Simulation summary

Compound & Case & Theory & Remark & Bond length Si-O [Å] & Shortest bond length Si-C [Å] & Longest bond length Si-C [Å] & Bond length Si-O (to the surface) [Å] & Height above the adsorbate-free surface's top heavy atom [Å] \\
\hline
α-cristobalite SiO2(101) surface with 4.9 single silanol groups per nm² & Si atom (in C2H7O2Si; bonded to O and 2 C, and to O of the surface) of the adsorbed product of the step O-SiMe2(NMe2)* + H2O2 → O-SiMe2(OOH)* + HNMe2 (earlier: SiMe2(NMe2)2 binds at O-H and loses NMe2 as HNMe2), coverage 0.61 × 10¹⁴ cm⁻² & r²SCAN+rVV10 & the product may have lower forms & 1.67 & 1.84 & 1.85 & 1.63 & 1.6 \\